First-principles data

[r²SCAN] amorphous oxide of In and Zn in the atomic ratio 1:2, O atom (bonded to 3 In and 1 Zn; 2.46 Å from the defect) at interstitial H (charge +1; as a hydroxyl; nearest metals Zn at 2.5 Å, In at 2.6 Å, Zn at 2.6 Å, Zn at 2.6 Å and In at 3.0 Å) (remark: not checked against measurements; a learned potential made the glass; includes a lasting rearrangement of the glass; without the cell's charged background, about 0.2 eV higher per unit of positive charge; with the core hole its sign may differ): initial-state O 1s binding-energy shift (relative to its element's mean in the defect-free film) = -0.07 eV, initial-state O 1s binding-energy shift (relative to the same atom without the defect) = -0.16 eV
[r²SCAN] amorphous oxide of Ga and Zn in the atomic ratio 5:1, O atom (bonded to 3 Ga; 2.72 Å from the defect) at an O vacancy (charge 0; the missing O was bonded to 2 Ga and 1 Zn; nearest metals Zn at 1.6 Å, Ga at 1.7 Å, Ga at 1.7 Å, Ga at 3.2 Å and Ga at 3.7 Å) (remark: not checked against measurements; a learned potential made the glass; with the core hole its sign may differ): initial-state O 1s binding-energy shift (relative to its element's mean in the defect-free film) = 0.28 eV, initial-state O 1s binding-energy shift (relative to the same atom without the defect) = 0.09 eV
[r²SCAN] amorphous oxide of In and Ga in the atomic ratio 1:2, O atom (bonded to 1 In and 2 Ga; 2.80 Å from the defect) at an O vacancy (charge 0; the missing O was bonded to 3 Ga; nearest metals Ga at 1.6 Å, Ga at 2.0 Å, Ga at 2.1 Å, In at 3.3 Å and Ga at 3.4 Å) (remark: not checked against measurements; a learned potential made the glass; includes a lasting rearrangement of the glass; with the core hole its sign may differ): initial-state O 1s binding-energy shift (relative to its element's mean in the defect-free film) = 0.42 eV, initial-state O 1s binding-energy shift (relative to the same atom without the defect) = -0.06 eV
[r²SCAN] a-InGaZnO (In:Ga:Zn = 3:2:1), O atom (neighbours Ga at 1.84 Å (which has 4 O), Ga at 2.00 Å (5 O), Zn at 2.05 Å (4 O), Zn at 2.18 Å (5 O)), defect-free, quenched sample 7 (remark: not checked against measurements; a learned potential made the glass): initial-state O 1s binding-energy shift (relative to its element's mean in the defect-free film) = -0.07 eV
[r²SCAN] amorphous In-Ga oxide (In:Ga = 2:1), O atom (bonded to 3 In and 1 Ga; 2.82 Å from the defect) at an O vacancy holding one H (charge -1; as H on metal; the missing O was bonded to 2 In and 1 Ga; nearest metals In at 1.9 Å, In at 2.0 Å, Ga at 2.8 Å, In at 3.4 Å and In at 3.4 Å) (remark: not checked against measurements; a learned potential made the glass; it may ionize in a larger cell; metals trap two of the electrons, and in HSE06 such forms are almost never as stable as charge +1; includes a lasting rearrangement of the glass; without the cell's charged background, about 0.2 eV higher per unit of positive charge; with the core hole its sign may differ): initial-state O 1s binding-energy shift (relative to its element's mean in the defect-free film) = 0.02 eV, initial-state O 1s binding-energy shift (relative to the same atom without the defect) = -0.56 eV
[r²SCAN] amorphous Ga-Zn oxide (Ga:Zn = 2:1), O atom (neighbours Ga at 1.83 Å (which has 4 O), Ga at 1.93 Å (4 O), Ga at 2.11 Å (5 O); 1.51 Å from the defect) at an O vacancy (charge +2; the missing O was bonded to 3 Ga; nearest metals Ga at 1.9 Å, Ga at 1.9 Å, Ga at 2.1 Å, Ga at 3.2 Å and Zn at 3.5 Å) (remark: not checked against measurements; a learned potential made the glass; includes a lasting rearrangement of the glass; without the cell's charged background, about 0.2 eV higher per unit of positive charge; with the core hole its sign may differ): initial-state O 1s binding-energy shift (relative to its element's mean in the defect-free film) = 0.57 eV, initial-state O 1s binding-energy shift (relative to the same atom without the defect) = 0.74 eV
[r²SCAN] amorphous In-Ga-Zn oxide (In:Ga:Zn = 1:4:1), interstitial H (charge -1; with two electrons trapped on metals) (remark: not checked against measurements; a learned potential made the glass; without the cell's charged background, about 0.2 eV higher per unit of positive charge; with the core hole its sign may differ; some sites may ionize in a larger cell; some sites aren't minima in HSE06; most sites include a lasting rearrangement of the glass; most sites are probably less stable than at charge +1): initial-state O 1s binding-energy shift (averaged over the O other than a hydroxyl's within 4 Å of the defect, relative to the same atoms without it, mean over 34 sites) = -0.09 eV, initial-state O 1s binding-energy shift (averaged over the O other than a hydroxyl's within 4 Å of the defect, relative to the same atoms without it, lowest of 34 sites) = -0.37 eV, initial-state O 1s binding-energy shift (averaged over the O other than a hydroxyl's within 4 Å of the defect, relative to the same atoms without it, highest of 34 sites) = 0.29 eV
[r²SCAN] amorphous oxide of In and Ga in the atomic ratio 3:1, O atom (bonded to 2 In and 1 Ga; 3.47 Å from the defect) at an O vacancy (charge 0; the missing O was bonded to 3 In; nearest metals In at 1.6 Å, In at 1.8 Å, In at 2.3 Å, Ga at 3.6 Å and In at 3.8 Å) (remark: not checked against measurements; a learned potential made the glass; with the core hole its sign may differ): initial-state O 1s binding-energy shift (relative to its element's mean in the defect-free film) = -0.08 eV, initial-state O 1s binding-energy shift (relative to the same atom without the defect) = 0.05 eV
[r²SCAN] amorphous oxide of Ga and Zn in the atomic ratio 1:2, O atom (bonded to 4 Zn; 3.01 Å from the defect) at an O vacancy with one H 3.9 Å away (charge -1; as H on metal; the missing O was bonded to 4 Zn; the metals nearest to the vacant site are Zn at 1.6 Å, Zn at 1.8 Å, Zn at 1.9 Å, Zn at 2.1 Å and Zn at 2.9 Å) (remark: not checked against measurements; a learned potential made the glass; it may ionize in a larger cell; metals trap two of the electrons, and in HSE06 such forms are almost never as stable as charge +1; without the cell's charged background, about 0.2 eV higher per unit of positive charge; with the core hole its sign may differ): initial-state O 1s binding-energy shift (relative to its element's mean in the defect-free film) = -0.64 eV, initial-state O 1s binding-energy shift (relative to the same atom without the defect) = -0.26 eV
[r²SCAN] a-InGaZnO (In:Ga:Zn = 2:1:2), O atom (bonded to 3 In and 1 Ga; 3.60 Å from the defect) at interstitial H (charge -1; as a hydroxyl; nearest metals Zn at 2.6 Å, In at 2.6 Å, In at 2.9 Å, In at 2.9 Å and In at 3.0 Å) (remark: not checked against measurements; a learned potential made the glass; it may ionize in a larger cell; metals trap two of the electrons, and in HSE06 such forms are almost never as stable as charge +1; without the cell's charged background, about 0.2 eV higher per unit of positive charge; with the core hole its sign may differ): initial-state O 1s binding-energy shift (relative to its element's mean in the defect-free film) = -0.19 eV, initial-state O 1s binding-energy shift (relative to the same atom without the defect) = -0.17 eV
[r²SCAN] amorphous oxide of Ga and Zn in the atomic ratio 1:1, O atom (bonded to 2 Ga and 1 Zn; 2.89 Å from the defect) at interstitial H (charge -1; as H on metal; nearest metals Ga at 1.6 Å, Ga at 2.5 Å, Zn at 2.7 Å, Ga at 2.8 Å and Zn at 3.0 Å) (remark: not checked against measurements; a learned potential made the glass; usually not the lowest form at this charge; includes a lasting rearrangement of the glass; without the cell's charged background, about 0.2 eV higher per unit of positive charge; with the core hole its sign may differ): initial-state O 1s binding-energy shift (relative to its element's mean in the defect-free film) = -0.25 eV, initial-state O 1s binding-energy shift (relative to the same atom without the defect) = 0.21 eV
[r²SCAN] amorphous Ga-Zn oxide (Ga:Zn = 1:5), O atom (bonded to 4 Zn; 3.02 Å from the defect) at an O vacancy (charge 0; the missing O was bonded to 1 Ga and 2 Zn; nearest metals Ga at 1.5 Å, Zn at 1.5 Å, Zn at 2.2 Å, Zn at 3.2 Å and Zn at 3.6 Å) (remark: not checked against measurements; a learned potential made the glass; with the core hole its sign may differ): initial-state O 1s binding-energy shift (relative to its element's mean in the defect-free film) = 0.08 eV, initial-state O 1s binding-energy shift (relative to the same atom without the defect) = 0.33 eV
[r²SCAN] a-InGaZnO4 cooled at a rate of 3 × 10¹² K/s, O atom (bonded to 2 In and 1 Ga; 3.47 Å from the defect) at interstitial H (charge +1; as a hydroxyl; nearest metals Ga at 2.4 Å, Zn at 2.5 Å, In at 2.9 Å, Zn at 3.0 Å and Ga at 3.3 Å) (remark: not checked against measurements; a learned potential made the glass; without the cell's charged background, about 0.2 eV higher per unit of positive charge; with the core hole its sign may differ): initial-state O 1s binding-energy shift (relative to its element's mean in the defect-free film) = -0.28 eV, initial-state O 1s binding-energy shift (relative to the same atom without the defect) = -0.03 eV
[r²SCAN] a-In2O3, O atom (neighbours In at 2.14 Å (which has 6 O), In at 2.16 Å (6 O), In at 2.16 Å (6 O), In at 2.20 Å (6 O)), defect-free, quenched sample 5 (remark: not checked against measurements; a learned potential made the glass): initial-state O 1s binding-energy shift (relative to its element's mean in the defect-free film) = 0.34 eV
[r²SCAN] a-Ga2O3, O atom (bonded to 3 Ga; 3.43 Å from the defect) at an O vacancy (charge 0; the missing O was bonded to 3 Ga; nearest metals Ga at 1.4 Å, Ga at 1.5 Å, Ga at 2.8 Å, Ga at 3.2 Å and Ga at 3.3 Å) (remark: not checked against measurements; a learned potential made the glass; with the core hole its sign may differ): initial-state O 1s binding-energy shift (relative to its element's mean in the defect-free film) = 0.25 eV, initial-state O 1s binding-energy shift (relative to the same atom without the defect) = -0.12 eV
[r²SCAN] a-InGaZnO (In:Ga:Zn = 1:3:6), O atom (bonded to 1 In and 3 Zn; 3.87 Å from the defect) at interstitial H (charge +1; as a hydroxyl; nearest metals Zn at 2.3 Å, Zn at 2.4 Å, Zn at 2.5 Å, Zn at 2.6 Å and In at 2.8 Å) (remark: not checked against measurements; a learned potential made the glass; includes a lasting rearrangement of the glass; without the cell's charged background, about 0.2 eV higher per unit of positive charge; with the core hole its sign may differ): initial-state O 1s binding-energy shift (relative to its element's mean in the defect-free film) = 0.58 eV, initial-state O 1s binding-energy shift (relative to the same atom without the defect) = 0.30 eV
[r²SCAN] a-InGaZnO (In:Ga:Zn = 1:1:4), O atom (bonded to 2 Ga and 2 Zn; 3.11 Å from the defect) at interstitial H (charge -1; as H on metal; nearest metals Zn at 1.6 Å, Ga at 2.2 Å, Ga at 2.6 Å, Ga at 3.0 Å and Zn at 3.1 Å) (remark: not checked against measurements; a learned potential made the glass; usually not the lowest form at this charge; includes a lasting rearrangement of the glass; without the cell's charged background, about 0.2 eV higher per unit of positive charge; with the core hole its sign may differ): initial-state O 1s binding-energy shift (relative to its element's mean in the defect-free film) = -0.10 eV, initial-state O 1s binding-energy shift (relative to the same atom without the defect) = -0.03 eV
[r²SCAN] a-InGaZnO (In:Ga:Zn = 3:1:1), O atom (bonded to 2 In and 2 Ga; to 2 In and 1 Ga without the defect; 3.71 Å from the defect) at an O vacancy with one H 2.1 Å away (charge -1; as H on metal; the missing O was bonded to 1 In and 3 Zn; the metals nearest to the vacant site are Zn at 1.6 Å, Zn at 1.9 Å, In at 2.0 Å, Zn at 2.7 Å and Zn at 3.3 Å) (remark: not checked against measurements; a learned potential made the glass; it may ionize in a larger cell; metals trap two of the electrons, and in HSE06 such forms are almost never as stable as charge +1; without the cell's charged background, about 0.2 eV higher per unit of positive charge; with the core hole its sign may differ): initial-state O 1s binding-energy shift (relative to its element's mean in the defect-free film) = 0.30 eV, initial-state O 1s binding-energy shift (relative to the same atom without the defect) = -0.34 eV
[r²SCAN] amorphous oxide of In and Zn in the atomic ratio 5:1, O atom (bonded to 3 In; 2.82 Å from the defect) at interstitial H (charge -1; as H on metal; nearest metals In at 1.8 Å, In at 1.9 Å, Zn at 2.2 Å, Zn at 3.5 Å and In at 3.5 Å) (remark: not checked against measurements; a learned potential made the glass; usually not the lowest form at this charge; without the cell's charged background, about 0.2 eV higher per unit of positive charge; with the core hole its sign may differ): initial-state O 1s binding-energy shift (relative to its element's mean in the defect-free film) = -0.78 eV, initial-state O 1s binding-energy shift (relative to the same atom without the defect) = -0.33 eV
[r²SCAN] a-InGaZnO (In:Ga:Zn = 1:2:1), O atom (bonded to 2 In and 2 Ga; 3.64 Å from the defect) at interstitial H (charge +1; as a hydroxyl; nearest metals Ga at 2.3 Å, In at 2.6 Å, Ga at 2.8 Å, Ga at 2.8 Å and Ga at 2.9 Å) (remark: not checked against measurements; a learned potential made the glass; without the cell's charged background, about 0.2 eV higher per unit of positive charge; with the core hole its sign may differ): initial-state O 1s binding-energy shift (relative to its element's mean in the defect-free film) = 0.23 eV, initial-state O 1s binding-energy shift (relative to the same atom without the defect) = 0.06 eV
[r²SCAN] a-InGaZnO (In:Ga:Zn = 2:3:1), O atom (bonded to 4 In; 2.75 Å from the defect) at an O vacancy holding one H (charge +1; as H on metal; the missing O was bonded to 1 In and 2 Ga; nearest metals Ga at 1.6 Å, In at 2.5 Å, Ga at 2.8 Å, Ga at 2.8 Å and In at 3.2 Å) (remark: not checked against measurements; a learned potential made the glass; includes a lasting rearrangement of the glass; without the cell's charged background, about 0.2 eV higher per unit of positive charge; with the core hole its sign may differ): initial-state O 1s binding-energy shift (relative to its element's mean in the defect-free film) = 0.39 eV, initial-state O 1s binding-energy shift (relative to the same atom without the defect) = 0.02 eV
[r²SCAN] amorphous In-Zn oxide (In:Zn = 1:3), O atom (bonded to 1 In and 3 Zn; 3.99 Å from the defect) at an O vacancy with one H 3.4 Å away (charge -1; as H on metal; the missing O was bonded to 3 In and 1 Zn; the metals nearest to the vacant site are In at 1.7 Å, Zn at 2.0 Å, Zn at 2.2 Å, Zn at 2.7 Å and Zn at 3.0 Å) (remark: not checked against measurements; a learned potential made the glass; it may ionize in a larger cell; metals trap two of the electrons, and in HSE06 such forms are almost never as stable as charge +1; without the cell's charged background, about 0.2 eV higher per unit of positive charge; with the core hole its sign may differ): initial-state O 1s binding-energy shift (relative to its element's mean in the defect-free film) = 0.50 eV, initial-state O 1s binding-energy shift (relative to the same atom without the defect) = 0.03 eV
[r²SCAN] a-InGaZnO (In:Ga:Zn = 5:1:3), O atom (bonded to 2 In and 1 Zn; 2.89 Å from the defect) at an O vacancy holding one H (charge +1; as H on metal; the missing O was bonded to 3 In and 1 Zn; nearest metals Zn at 1.9 Å, In at 2.1 Å, In at 2.2 Å, In at 2.8 Å and Zn at 3.0 Å) (remark: not checked against measurements; a learned potential made the glass; without the cell's charged background, about 0.2 eV higher per unit of positive charge; with the core hole its sign may differ): initial-state O 1s binding-energy shift (relative to its element's mean in the defect-free film) = -0.14 eV, initial-state O 1s binding-energy shift (relative to the same atom without the defect) = 0.16 eV
[r²SCAN] amorphous In-Ga-Zn oxide (In:Ga:Zn = 3:1:2), O atom (bonded to 3 In and 1 Zn; 2.79 Å from the defect) at an O vacancy holding two H (charge 0; as two H on metals; the missing O was bonded to 4 In; nearest metals In at 2.1 Å, In at 2.2 Å, In at 2.5 Å, In at 2.5 Å and Ga at 3.6 Å) (remark: not checked against measurements; a learned potential made the glass; with the core hole its sign may differ): initial-state O 1s binding-energy shift (relative to its element's mean in the defect-free film) = -0.20 eV, initial-state O 1s binding-energy shift (relative to the same atom without the defect) = 0.00 eV